Simulation summary

Task: estimate the DFT-PBEsol result for LaAl2B2 [P-3m1] (on the lattice of LaAl2C2).
Answer: resistivity ρ at 300 K 17.2 μΩ cm

Task: estimate the DFT-PBEsol result for MgY2Ag [Fm-3m] (remark: without LO-TO splitting).
Answer: ω_max(Γ) 232 cm^-1

Q: What does r²SCAN+rVV10 give for Mg6ZnAl [Amm2]?
A: The V/N is 20.2 Å3/atom.

Task: estimate the MS-B86bl result for Cu2TiSTe2 [C2/m] (remark: doubtful: the gap is so narrow that the bands may be crossed or inverted).
Answer: calculated lowest direct bandgap 0.240 eV